Computed values

GaB5As6 (Pmm2) by r²SCAN -> hole mass (harmonic mean over directions) 0.271 m_e